| crystal | symmetry | case | theory | mean electron mass [m_e] |
|---|---|---|---|---|
| SbO5As | Pnma, orthorhombic | - | r2SCAN+rVV10 | 0.34 |
| AlGaLiO2N | Cmc21, orthorhombic | - | r2SCAN | 0.37 |
| BeHgS2 | I-42d, tetragonal | - | r2SCAN, without spin-orbit coupling, over all directions | 0.26 |
| HgSn(BO3)2 | R-3 | - | r2SCAN+rVV10 | 0.45 |
| weberite-type NbGd3O7 | Cmcm, orthorhombic | - | r2SCAN+rVV10 | 1.70 |
| PtLiAsS2 | P21, monoclinic | - | r2SCAN, over all directions | 0.56 |
| LiSbO3 | R3c | - | r2SCAN+rVV10, without spin-orbit coupling, over all directions | 0.48 |
| CaGe2O5 | Pbam, orthorhombic | - | HSE06 with spin-orbit coupling where it matters, over all directions | 0.33 |
| NbNa3Se4 | P-421c, tetragonal | - | r2SCAN+rVV10 | 1.20 |
| ordered Ga0.25Al0.75GeAsO6 | Pmm2, orthorhombic | - | r2SCAN+rVV10 | 0.33 |
| GaCsSe2 | C2/m, monoclinic | - | r2SCAN+rVV10, without spin-orbit coupling, over all directions | 0.66 |
| CdSb2O4 | P42/mbc, tetragonal | carriers: electrons | HSE06 with spin-orbit coupling where it matters, over all directions | 0.86 |
| ScGaTeO6 | P42nm | - | r2SCAN+rVV10 | 0.43 |
| Sn2MgAg2Cl8 | Pnn2, orthorhombic | - | r2SCAN+rVV10, without spin-orbit coupling, over all directions | 0.97 |
| TlGa2B3O9 | Cc, monoclinic | - | r2SCAN+rVV10 | 0.58 |
| ScAsO4 | P21/c, monoclinic | - | r2SCAN+rVV10 | 0.57 |